DFT results

Crystal, Symmetry, System, Functional, Remark, Magnetic moment [μB/atom]
FeRhPd (110), "P4/nmm, no. 129", 7.6 Å film, HSE06, -, 1.63
PbMn2Br6, C2/m, -, LDA, -, 1.11
TiVWFe9, R3m, -, MS-B86bl, doubtful, 0.68
Mg₂FeGa₃ (101̄0), "P6₃/mmc, no. 194", 13.5 Å film, LDA, -, 0.18
Zr₆FeCo₅, "Cmmm, no. 65", -, r2SCAN, -, 0.44
Co₂ZnAl₃, "P4/mmm, no. 123", -, HSE06, -, 0.22
IrRh2Co4, C2/m, -, HSE12s, -, 1.53
RuBiO₄, "Cmcm, no. 63", -, rSCAN, -, 0.18
Ba₃Zn₂NiO₆, "C2, no. 5", -, HSE06, -, 0.17
MgOsO4, -, "(010) film, about 13 Å thick ({110} on the underlying tetragonal axes), with Se for the outermost O", PBEsol, -, 0.12
MgMn₂Cl₆, "C2/m, no. 12", "two-dimensional (2D) nanosheet, 2 layers", r2SCAN, not the ground state, 1.11
CoPt8, I4/mmm, "(110) surface, 11.7 Å film", GAM, -, 0.60